Simulation summary

CaVO2 (space group R-3m) | r2SCAN+U shifted to the HSE06 gap | refractive index in the long-wavelength limit: 2.13 | high-frequency dielectric constant ε∞: 4.52 | real refractive index (589 nm): 2.21 | optical anisotropy Δn in the long-wavelength limit: 0.083 | birefringence at 589 nm: 0.104 | Abbe number (νd): 18
BaSrHfS4 (space group I4mm) | hybrid DFT (HSE06) | calculated Eg (direct): 1.74 eV | calculated SOC-corrected band gap: 1.50 eV | calculated direct gap Eg,dir with spin-orbit coupling included: 1.68 eV